DFT results

CCSD(T)//ωB97X-D3(BJ) gives the gas-phase DEA channel PO(OH) + e⁻ → PO⁻ + OH (remark: not checked against measurements) a thermodynamic energy threshold E_thr at 0 K of 3.66 eV.
B2GP-PLYP-D3(BJ)//ωB97X-D3(BJ) gives the gas-phase dissociative electron attachment e⁻ + SnCl3I → SnCl2I⁻ + Cl (remark: not checked against measurements) a thermodynamic energy threshold E_thr at 0 K of -0.60 eV.